Computed values

Task: estimate the ωB97M-V/SMD//B3LYP-D4 with 12 explicit outer waters result for Ru(H<sub>2</sub>O)<sub>6</sub>²⁺ (aq) (six-coordinate octahedral, total spin 0) (remark: a structure keeps a stray imaginary mode).
Answer: avg. total IAO charge on outer H₂O 0.61 e

Q: What does ωB97M-V/SMD//B3LYP-D4 with 12 explicit outer waters give for C<sub>6</sub>H<sub>14</sub>NO<sub>3</sub>⁻ in aqueous solution (singlet, protonated at alcohol O ×2; ligand, in any protonation state: triethanolamine)?
A: The avg. total IAO charge on outer H₂O is -0.51 e.

Task: estimate the ωB97M-V/SMD//B3LYP-D4 with 12 explicit outer waters result for the uncharged aqueous species [Ag(OH)(H2O)] (geometry: linear, multiplicity: 1).
Answer: avg. total IAO charge on outer H₂O -0.01 e

Task: estimate the ωB97M-V/SMD//B3LYP-D4 with 12 explicit outer waters result for a molecule of C<sub>2</sub>H<sub>4</sub>O<sub>2</sub> in an aqueous environment (singlet, protonated at carboxyl O; ligand, in any protonation state: acetate).
Answer: avg. total IAO charge on outer H₂O 0.01 e

Task: estimate the ωB97M-V/SMD//B3LYP-D4 with 12 explicit outer waters result for [VO(OH)<sub>3</sub>](aq) (tetrahedral geometry, singlet state).
Answer: avg. total IAO charge on outer H₂O 0.18 e

Task: estimate the ωB97M-V/SMD//B3LYP-D4 with 12 explicit outer waters result for aqueous [WO(OH)2(H2O)3]²⁺ (octahedral, singlet).
Answer: avg. total IAO charge on outer H₂O 0.87 e

Task: estimate the ωB97M-V/SMD//B3LYP-D4 with 12 explicit outer waters result for a molecule of C<sub>4</sub>H<sub>5</sub>NO<sub>2</sub> in an aqueous environment (singlet, protonated at amide N; ligand, in any protonation state: succinimidate).
Answer: avg. total IAO charge on outer H₂O -0.09 e

Q: What does ωB97M-V/SMD//B3LYP-D4 with 12 explicit outer waters give for a molecule of C<sub>8</sub>H<sub>6</sub>O<sub>4</sub> in an aqueous environment (singlet, protonated at carboxyl O ×2; ligand, in any protonation state: phthalate)?
A: The avg. total IAO charge on outer H₂O is 0.13 e.

Task: estimate the ωB97M-V/SMD//B3LYP-D4 with 12 explicit outer waters result for aqueous C2H4N3⁺ (singlet, protonated at ring N ×2; ligand, in any protonation state: 1,2,4-triazole).
Answer: avg. total IAO charge on outer H₂O 0.18 e

Q: What does ωB97M-V/SMD//B3LYP-D4 with 12 explicit outer waters give for a molecule of HNO<sub>3</sub> in an aqueous environment (singlet, protonated at O; ligand, in any protonation state: nitrate) (remark: a structure keeps a stray imaginary mode; a species often fell apart among outer waters)?
A: The avg. total IAO charge on outer H₂O is 0.17 e.

Q: What does ωB97M-V/SMD//B3LYP-D4 with 12 explicit outer waters give for CH<sub>3</sub>O<sub>3</sub>S⁻ in aqueous solution (singlet; ligand, in any protonation state: methanesulfonate)?
A: The avg. total IAO charge on outer H₂O is -0.31 e.

Task: estimate the ωB97M-V/SMD//B3LYP-D4 with 12 explicit outer waters result for aqueous [CuO(H2O)4]⁺ (square pyramidal, triplet).
Answer: avg. total IAO charge on outer H₂O 0.35 e

Task: estimate the ωB97M-V/SMD//B3LYP-D4 with 12 explicit outer waters result for C<sub>4</sub>H<sub>5</sub>O<sub>6</sub>⁻ in aqueous solution (singlet, protonated at alcohol O ×2 and carboxyl O; ligand, in any protonation state: L-tartrate).
Answer: avg. total IAO charge on outer H₂O -0.23 e

Task: estimate the ωB97M-V/SMD//B3LYP-D4 with 12 explicit outer waters result for aqueous [Fe(H2O)6]²⁺ (octahedral, quintet).
Answer: avg. total IAO charge on outer H₂O 0.63 e

Task: estimate the ωB97M-V/SMD//B3LYP-D4 with 12 explicit outer waters result for aqueous [Ta(OH)3(H2O)3]²⁺ (octahedral, singlet).
Answer: avg. total IAO charge on outer H₂O 0.80 e

Task: estimate the ωB97M-V/SMD//B3LYP-D4 with 12 explicit outer waters result for the [Ce(OH)(H<sub>2</sub>O)<sub>7</sub>]3+ cation in aqueous media (spin singlet, dodecahedral coordination).
Answer: avg. total IAO charge on outer H₂O 0.85 e

Q: What does ωB97M-V/SMD//B3LYP-D4 with 12 explicit outer waters give for C<sub>4</sub>H<sub>8</sub>NO<sub>4</sub>⁺ in aqueous solution (singlet, protonated at amine N and carboxyl O ×2; ligand, in any protonation state: iminodiacetate)?
A: The avg. total IAO charge on outer H₂O is 0.29 e.

Task: estimate the ωB97M-V/SMD//B3LYP-D4 with 12 explicit outer waters result for the [Pd(OH)<sub>5</sub>(H<sub>2</sub>O)]⁻ anion in water (six-coordinate octahedral, total spin 0).
Answer: avg. total IAO charge on outer H₂O -0.43 e

Task: estimate the ωB97M-V/SMD//B3LYP-D4 with 12 explicit outer waters result for [MoO<sub>2</sub>(OH)(H<sub>2</sub>O)<sub>3</sub>]⁺ dissolved in water (six-coordinate octahedral, total spin 0).
Answer: avg. total IAO charge on outer H₂O 0.53 e

Task: estimate the ωB97M-V/SMD//B3LYP-D4 with 12 explicit outer waters result for Sr(H<sub>2</sub>O)<sub>9</sub>²⁺ (aq) (tricapped trigonal prismatic, singlet).
Answer: avg. total IAO charge on outer H₂O 0.40 e

Task: estimate the ωB97M-V/SMD//B3LYP-D4 with 12 explicit outer waters result for the aqueous [Ti(H<sub>2</sub>O)<sub>7</sub>]4+ complex (capped trigonal prismatic, singlet).
Answer: avg. total IAO charge on outer H₂O 1.32 e

Q: What does ωB97M-V/SMD//B3LYP-D4 with 12 explicit outer waters give for the [Ni(OH)<sub>3</sub>(H<sub>2</sub>O)<sub>3</sub>]⁻ anion in water (triplet state, octahedral geometry)?
A: The avg. total IAO charge on outer H₂O is -0.46 e.

Q: What does ωB97M-V/SMD//B3LYP-D4 with 12 explicit outer waters give for [VO<sub>3</sub>(OH)]²⁻ dissolved in water (tetrahedral geometry, singlet state)?
A: The avg. total IAO charge on outer H₂O is -0.56 e.

Q: What does ωB97M-V/SMD//B3LYP-D4 with 12 explicit outer waters give for C<sub>3</sub>H<sub>3</sub>O<sub>4</sub>⁻ in aqueous solution (singlet, closed by a hydrogen bond from an acidic OH to another of its oxygens, protonated at carboxyl O; ligand, in any protonation state: malonate) (remark: a structure keeps a stray imaginary mode)?
A: The avg. total IAO charge on outer H₂O is -0.34 e.

Q: What does ωB97M-V/SMD//B3LYP-D4 with 12 explicit outer waters give for [Sn(OH)<sub>2</sub>(H<sub>2</sub>O)](aq) (trigonal-pyramidal shape, multiplicity 1)?
A: The avg. total IAO charge on outer H₂O is -0.12 e.

Task: estimate the ωB97M-V/SMD//B3LYP-D4 with 12 explicit outer waters result for C<sub>4</sub>H<sub>4</sub>O<sub>5</sub>(2−) (solvent: water) (singlet, protonated at alcohol O; ligand, in any protonation state: L-malate).
Answer: avg. total IAO charge on outer H₂O -0.63 e

Task: estimate the ωB97M-V/SMD//B3LYP-D4 with 12 explicit outer waters result for the aqueous [Hf(H<sub>2</sub>O)<sub>8</sub>]4+ complex (SAPR-8, S = 0).
Answer: avg. total IAO charge on outer H₂O 1.14 e

Task: estimate the ωB97M-V/SMD//B3LYP-D4 with 12 explicit outer waters result for a molecule of C<sub>6</sub>H<sub>5</sub>N<sub>3</sub> in an aqueous environment (singlet, protonated at ring N; ligand, in any protonation state: benzotriazole).
Answer: avg. total IAO charge on outer H₂O -0.08 e

Task: estimate the ωB97M-V/SMD//B3LYP-D4 with 12 explicit outer waters result for C<sub>2</sub>H<sub>9</sub>N<sub>2</sub>⁺ in aqueous solution (singlet, protonated at amine N; ligand, in any protonation state: ethylenediamine).
Answer: avg. total IAO charge on outer H₂O 0.05 e

Task: estimate the ωB97M-V/SMD//B3LYP-D4 with 12 explicit outer waters result for [As(OH)<sub>2</sub>(H<sub>2</sub>O)]⁺ dissolved in water (trigonal-pyramidal shape, multiplicity 1).
Answer: avg. total IAO charge on outer H₂O 0.33 e

Task: estimate the ωB97M-V/SMD//B3LYP-D4 with 12 explicit outer waters result for aqueous [OsO4(OH)]⁻ (trigonal bipyramidal, singlet).
Answer: avg. total IAO charge on outer H₂O -0.26 e

Q: What does ωB97M-V/SMD//B3LYP-D4 with 12 explicit outer waters give for the [AsO(OH)<sub>2</sub>]⁻ anion in water (trigonal-pyramidal shape, multiplicity 1)?
A: The avg. total IAO charge on outer H₂O is -0.41 e.